Computed values

With DFT (r2SCAN), we obtain for a neutral vacant Sn site (site 1 of 3) in S5 Se3 Sn3 Ti1 [P1] (24-atom cell) (remark: doubtful: the average over energy may be far from the value at the Fermi level itself, and can even change the other way) an electronic DOS in a window of about ±0.4 eV centered on the Fermi energy of 0.258 states/eV per atom. With DFT-LDA, we obtain for Bi1 Cu4 In3 [Pmm2] an electronic DOS in a window of about ±0.4 eV centered on the Fermi energy of 0.386 states/eV per atom.